When a two-dimensional crystal of AlSe [C2/m] (4-layer slab) is calculated with LDA, the calculated band gap is 1.18 eV.
When a V(Ag)^{×} center in AgRbF3 [Pm-3m] (supercell size: 35 atoms, reference: pure elements) is calculated with LDA, the formation energy is 1.62 eV.